Simulation summary

Task: estimate the r2SCAN + SOC + Boltzmann transport with a constant mean free path result for Ba2Cu3P4 in #72 (r2SCAN-relaxed structure, c < a < b) (remark: the same calculation in r2SCAN missed its lab check).
Answer: single-band carrier concentration at 295 K from the absolute value of the mean RH 0.637 ×10²² cm⁻³ and μH(295 K) per nm of mean free path 3.34 cm² V⁻¹ s⁻¹

Q: What does r2SCAN + SOC + Boltzmann transport with a constant mean free path give for LuCoC2 in #38 (r2SCAN-relaxed structure, a < b < c) (remark: the same calculation in r2SCAN missed its lab check; so anisotropic that a polycrystal's value can lie far from the mean)?
A: The single-band carrier concentration at 295 K from the absolute value of the mean RH is 5.07 ×10²² cm⁻³ and the μH(295 K) per nm of mean free path is 0.571 cm² V⁻¹ s⁻¹.

Q: What does r2SCAN + SOC + Boltzmann transport with a constant mean free path give for low-temperature triclinic IrTe2 (r2SCAN-relaxed structure, a < b < c) (remark: the same calculation in r2SCAN missed its lab check; without dispersion, so weakly bound layers or chains may lie too far apart; the mean Hall coefficient's sign depends on the scattering that is assumed; so anisotropic that a polycrystal's value can lie far from the mean)?
A: The single-band carrier concentration at 295 K from the absolute value of the mean RH is 1.45 ×10²² cm⁻³ and the μH(295 K) per nm of mean free path is 1.37 cm² V⁻¹ s⁻¹.

Q: What does r2SCAN + SOC + Boltzmann transport with a constant mean free path give for BaIrGe3 in I4mm (r2SCAN structure) (remark: the same calculation in r2SCAN missed its lab check; the mean Hall coefficient's sign depends on the scattering that is assumed)?
A: The single-band carrier concentration at 295 K from the absolute value of the mean RH is 20.6 ×10²² cm⁻³ and the μH(295 K) per nm of mean free path is 0.144 cm² V⁻¹ s⁻¹.

Q: What does PBEsol + Boltzmann transport with a constant mean free path give for IrGe4 in #152 (r2SCAN-relaxed structure) (remark: the same calculation in r2SCAN missed its lab check; so anisotropic that a polycrystal's value can lie far from the mean)?
A: The single-band carrier concentration at 295 K from the absolute value of the mean RH is 0.352 ×10²² cm⁻³ and the μH(295 K) per nm of mean free path is 4.82 cm² V⁻¹ s⁻¹.

Task: estimate the r2SCAN + SOC + Boltzmann transport with a constant mean free path result for Hf3Te2 in I4/mmm (r2SCAN structure) (remark: the same calculation in r2SCAN missed its lab check; without dispersion, so weakly bound layers or chains may lie too far apart; so anisotropic that a polycrystal's value can lie far from the mean).
Answer: single-band carrier concentration at 295 K from the absolute value of the mean RH 4.36 ×10²² cm⁻³ and μH(295 K) per nm of mean free path 0.518 cm² V⁻¹ s⁻¹

Q: What does HSE06 + Boltzmann transport with a constant mean free path give for ScIr3B4 in #176 (r2SCAN-relaxed structure) (remark: the same calculation in r2SCAN missed its lab check)?
A: The single-band carrier concentration at 295 K from the absolute value of the mean RH is 0.198 ×10²² cm⁻³ and the μH(295 K) per nm of mean free path is 5.18 cm² V⁻¹ s⁻¹.

Q: What does LAK + Boltzmann transport with a constant mean free path give for ThMn12-type TiBe12 (r2SCAN-relaxed structure) (remark: the same calculation in r2SCAN missed its lab check; so anisotropic that a polycrystal's value can lie far from the mean)?
A: The single-band carrier concentration at 295 K from the absolute value of the mean RH is 2.12 ×10²² cm⁻³ and the μH(295 K) per nm of mean free path is 2.41 cm² V⁻¹ s⁻¹.

Q: What does LAK + Boltzmann transport with a constant mean free path give for half-Heusler MgAuSn (r2SCAN-relaxed structure) (remark: the same calculation in r2SCAN missed its lab check)?
A: The single-band carrier concentration at 295 K from the absolute value of the mean RH is 2.77 ×10²² cm⁻³ and the μH(295 K) per nm of mean free path is 1.89 cm² V⁻¹ s⁻¹.

Q: What does HSE06 + Boltzmann transport with a constant mean free path give for MgCu2-type Al2Sc (r2SCAN-relaxed structure) (remark: the same calculation in r2SCAN missed its lab check)?
A: The single-band carrier concentration at 295 K from the absolute value of the mean RH is 2.08 ×10²² cm⁻³ and the μH(295 K) per nm of mean free path is 2.15 cm² V⁻¹ s⁻¹.

Task: estimate the LAK + Boltzmann transport with a constant mean free path result for Nb4NiSi in #124 (r2SCAN-relaxed structure) (remark: the same calculation in r2SCAN missed its lab check; so anisotropic that a polycrystal's value can lie far from the mean).
Answer: single-band carrier concentration at 295 K from the absolute value of the mean RH 1.93 ×10²² cm⁻³ and μH(295 K) per nm of mean free path 1.89 cm² V⁻¹ s⁻¹

Q: What does HSE06 + Boltzmann transport with a constant mean free path give for Sc9Ni5Ge8 in #71 (r2SCAN-relaxed structure, a < b < c) (remark: the same calculation in r2SCAN missed its lab check; may not be converged; so anisotropic that a polycrystal's value can lie far from the mean)?
A: The single-band carrier concentration at 295 K from the absolute value of the mean RH is 18.3 ×10²² cm⁻³ and the μH(295 K) per nm of mean free path is 0.131 cm² V⁻¹ s⁻¹.